Computed values

Within DFT-HSE06, In₂CaSe₄ (No. 111) is found to have a bulk modulus of 27 GPa.

Within PET-OMat-S (machine-learned potential), Au₂InSb₃ (No. 44) is found to have a bulk modulus of 55 GPa.

Within DFT-HSE06, GaReMoC (No. 164) is found to have a bulk modulus of 203 GPa.

Ni₃Pt₃Co (No. 44) was studied in EAM (force field), where its bulk modulus equals 204 GPa.

VLuN₂ (No. 194) was studied in DFT-r2SCAN, where its bulk modulus equals 248 GPa.

Y4AsP2Sb (Imma) (Imma order with 62% unlike pairs) was studied in MACE-MPA-0 (machine-learned potential), where its bulk modulus equals 76 GPa.

Within SevenNet-l3i5 (machine-learned potential), Rh21CoPt2 (Immm) is found to have a bulk modulus of 264 GPa.

Al₄InN₂As₃ (No. 119) was studied in DFT-HSE06, where its bulk modulus equals 100 GPa.

ZrPbO₃ (No. 148) was studied in DFT-HSE06 (remark: doubtful: it relaxed to a cell whose proportions differ from the given one's by over 8%), where its bulk modulus equals 26 GPa. Experimentally, ZrPbO3 (Pbam) has a bulk modulus of 102 GPa.

PbGa₂BaO₆ (No. 148) was studied in SevenNet-0 (machine-learned potential), where its bulk modulus equals 88 GPa.

Within PET-OMat-S (machine-learned potential), Al₂Ge₂Te₇ (No. 12) is found to have a bulk modulus of 20 GPa.

Within DFT-PBEsol, Fe3GaN (Cmcm) is found to have a bulk modulus of 216 GPa.